LaTlTe2 [R-3m] by PBEsol -> electron effective mass 0.65 m_0
C26H10N4S4 [P-1] by rVV10 (remark: doubtful) -> electron effective mass 1.29 m_0
PbGeSi4N8 [Pm] by GFN1-xTB (tight binding) -> electron effective mass 1.52 m_0
C4O6 [P21/c] by HSE06+D3(BJ) -> electron effective mass 0.73 m_0